{"compound": "Rb2PdH6", "space_group": "Fm-3m", "system": "+1% biaxial strain in (001), no Poisson relaxation", "method": "PBEsol0", "computed Eg^dir [eV]": 5.207, "E_strained − E_unstrained [meV/atom]": 0.366, "average in-plane normal stress (+ tensile, − compressive) [GPa]": 0.348}
{"compound": "ordered Zr0.5Ti0.5GeO4", "space_group": "I-4", "system": "ε_biax = -1.2% in the (001) plane", "method": "PBEsol+DMFT", "largest long-lived d-shell local moment in the paramagnetic state [μB]": 0.000, "instantaneous d-shell moment (maximum over sites) [μB]": 1.153}
{"compound": "beta-MoGe2", "space_group": "I4/mmm", "system": "-0.8% uniaxial strain along [110]", "method": "PBEsol", "mean density of states in a window of roughly ±0.2 eV centred on EF [states/eV per atom]": 0.240, "average electron speed at the Fermi level [10⁵ m/s]": 4.014, "E_strained − E_unstrained [meV/atom]": 1.178, "tension-positive uniaxial stress [GPa]": -3.047}
{"compound": "Pt4GeTe5", "space_group": "R-3m", "system": "ε_biax = +1.2% in the (11-20) plane", "method": "HSE06", "computed band gap [eV]": 0.00}
{"compound": "cubic perovskite BaPbO3", "method": "PBEsol", "mean density of states in a window of roughly ±0.2 eV centred on EF [states/eV per atom]": 0.360}
{"compound": "Ba4Hf3S10", "space_group": "I4/mmm", "system": "+3.6% shear strain between [100] and [001]", "method": "LDA", "computed band gap [eV]": 0.40}
{"compound": "Zr3Sb4", "space_group": "I4/mmm", "method": "vdW-DF3-opt1", "remark": "doubtful: it includes the strain energy of another functional's geometry", "formation energy from the elements [eV per atom]": -0.59}
{"compound": "Ge3SeTe2", "space_group": "Pmmn", "system": "ε_biax = +2% in the (100) plane", "method": "PBEsol", "atomic volume [Å3/atom]": 25.2}
{"compound": "Sn2As2Se5", "space_group": "P-3m1", "system": "ordering with P-3m1 symmetry, 14% of pairs unlike", "method": "r2SCAN+rVV10", "ρ [g/cm³]": 5.663, "mean NN distance [Å]": 2.705, "lattice parameter a [Å]": 3.909, "unit-cell edge length c [Å]": 34.67}
{"compound": "Ag3Cu2NiSn2", "space_group": "R3m", "method": "r²SCAN", "formation energy from the elements [eV per atom]": 0.09}
{"compound": "RhNiCu3Al5", "space_group": "P4mm", "system": "+1% biaxial strain in the (100) plane", "method": "r²SCAN", "mean density of states in a window of roughly ±0.2 eV centred on EF [states/eV per atom]": 0.297, "average in-plane normal stress (+ tensile, − compressive) [GPa]": 1.253}
{"compound": "PbGe3", "space_group": "P-4m2", "system": "on the lattice of SnGe3", "method": "LDA", "remark": "without LO-TO splitting", "highest optical phonon frequency at Γ [cm^-1]": 269}
{"compound": "Hf3TaAu8", "space_group": "Immm", "method": "r²SCAN", "formation energy from the elements [eV per atom]": -0.39}
{"compound": "YGa2", "space_group": "I41/amd", "method": "PBEsol", "bulk modulus B [GPa]": 84}
{"compound": "Cs3SO4H", "space_group": "P-43m", "system": "-1% [111] uniaxial strain", "method": "HSE06", "effective mass of electrons [m₀]": 0.54}
{"compound": "TiWMo2Si2Ge6", "space_group": "Imm2", "method": "r²SCAN", "atomic volume [Å3/atom]": 14.8}